Simulation summary

tetragonal MnCa4O5 (I4/mmm) by r2SCAN+U => net magnetic moment μ 0.00 Bohr magnetons per atom
orthorhombic MnLaLiTe3 (Cmcm) by r2SCAN => largest atom-resolved magnetic moment 4.47 μ_B, magnetic polarization J 0.00 T, energy advantage of parallel spin alignment over the best alternative arrangement -11 meV per magnetic atom
monoclinic Mn3Li2O2Se2 (P2_1/m) by r2SCAN => calculated E_gap 1.29 eV
orthorhombic PtNiTa (Pbcm) by r2SCAN => D_calc 16.42 g cm⁻³, ΔE vs. competing phases 39 meV per atom, energy of cohesion 6.65 eV/atom, DOS at the Fermi level 0.39 per eV per atom